When In$_{4}$SiGe$_{3}$O$_{14}$ (P1) is calculated with MACE-MPA-0+D3(BJ) (machine-learned potential), the elastic Debye temperature θ$_{D}$ is 430.1 K.

We ran PBEsol on In$_{3}$AlP$_{3}$Sb (Cm) and found that its elastic Debye temperature θ$_{D}$ is 284.5 K.